formula  method  remark  result
amorphous indium-germanium-tellurium (15 at.% In, 13 at.% Ge and 72 at.% Te)  r²SCAN with HSE06's shift  a learned potential made the glass; this method failed a lab check: Tauc gap, between like materials  theoretical Tauc optical gap 0.552 eV
amorphous Si-B-Al-Ti-O (cation ratio Si:B:Al:Ti = 59:21:15:5)  r²SCAN with HSE06's shift  a learned potential made the glass  refractive index n at λ = 633 nm 1.516
amorphous Zn-In-Si-Ga-O (cation ratio Zn:In:Si:Ga = 46:26:15:13)  r²SCAN with HSE06's shift  a learned potential made the glass  refractive index n at λ = 633 nm 1.927
amorphous arsenic-selenium-sulfur (22 at.% As, 65.5 at.% Se and 12.5 at.% S)  a learned potential  -  density ρ 3.934 g cm⁻³; atomic number density ρ0 32.80 atoms/nm³; average coordination number 2.22
amorphous Si20.9La14.1Al5.2O37.7N22.1  r²SCAN with HSE06's shift  a learned potential made the glass  refractive index n at λ = 633 nm 1.945
amorphous Si0.685C0.076N0.239:H (8 at.% H, 2.537 g/cm3)  r²SCAN+rVV10  a learned potential made the glass  Young's modulus of elasticity 158 GPa; average distance between bonded atoms 2.051 Å; formation energy -0.234 eV/atom; hydrostatic pressure -0.69 GPa
amorphous Si52La22Y17Al9 oxide  r²SCAN+rVV10  a learned potential made the glass  density ρ 3.975 g cm⁻³; Young's modulus of elasticity 83.2 GPa; mean cation coordination number 5.15; average distance between bonded atoms 2.059 Å; formation energy -3.34 eV/atom
amorphous In87Zn13 oxide  r²SCAN with HSE06's shift  a learned potential made the glass  refractive index n at λ = 633 nm 2.172
amorphous Ta-Hf-La-O (cation ratio Ta:Hf:La = 73:19:8)  r²SCAN+rVV10  a learned potential made the glass  density ρ 7.717 g cm⁻³; Young's modulus of elasticity 85.6 GPa; mean cation coordination number 5.86; average distance between bonded atoms 2.044 Å; formation energy -3.21 eV/atom
amorphous Al-Si-Ba-O (cation ratio Al:Si:Ba = 58:35:7)  r²SCAN+rVV10  a learned potential made the glass  density ρ 2.987 g cm⁻³; Young's modulus of elasticity 93.3 GPa; mean cation coordination number 4.49; average distance between bonded atoms 1.872 Å; formation energy -3.12 eV/atom
amorphous Sn29Al25In24Ga22 oxide  r²SCAN  a learned potential made the glass  total dielectric constant (electronic + ionic) 13.2
amorphous As12Te50Se38  r²SCAN with HSE06's shift  a learned potential made the glass  refractive index n at λ = 1550 nm 4.142